interstitial H near the SiO2/Si0.75Ge0.25(001) interface, with the Si0.75Ge0.25 strained to Si, 6.8 Å into the Si0.75Ge0.25 from interface 2, bonded to 1 Ge + 1 Si at charge +1, bonded to 1 Si at charge -1
functional: r²SCAN
remark: one site in one model; its depth differs with its charge; the same calculation in HSE06 missed its lab check
transition level above valence band of Si0.75Ge0.25 (+1/-1): 0.27 eV

interstitial H near the interface of pseudomorphic Si0.75Ge0.25 on Si(001), 4.1 Å into the Si0.75Ge0.25 from interface 1, bonded to 1 Ge + 1 Si at charge +1, bonded to 1 Si at charge -1
functional: TASK
remark: one site in one model; the same calculation in HSE06 missed its lab check
transition level above valence band of Si0.75Ge0.25 (+1/-1): 0.33 eV